First-principles data

| Formula | Space group | System | Functional | Calculated direct gap E_g,dir [eV] | measured |
|---|---|---|---|---|---|
| AlBN₂ | Pmn2₁ | +3% biaxial strain parallel to (100) | GLLB-SC | 6.891 | - |
| cubic K₂CsSb | - | - | HSEsol | 1.494 | band gap = 1.0 eV |